First-principles data

compound & space group & functional & Hill-averaged shear modulus GH [GPa] & E_Hill [GPa] & Hill-averaged Poisson ratio & polycrystalline longitudinal elastic wave velocity vl [km/s] & transverse sound velocity vt of the polycrystalline aggregate [km/s] \\
\hline
ordered RbIn0.5Ga0.5H2 & Amm2 & DFT (PBEsol) & 9.69 & 24.56 & 0.267 & 2.943 & 1.658 \\